Calculated properties

Q: What does PBEsol ΔSCF on r2SCAN+rVV10 geometries give for an O atom (bonded to Mo; accepting an H bond from N; one of 2 alike) of intact adsorbed MoO2Cl2 on aminated m-HfO2(001) with 3.8 bridging NH2/nm² and 3.8 bridging OH/nm² (coverage 0.95 per nm²) (remark: not checked against measurements; the surface is metastable, as it has a lower form)?
A: The O 1s core-electron binding energy shift (ΔCEBE) relative to O bound to Mo in an isolated MoO2Cl2 molecule is -3.11 eV.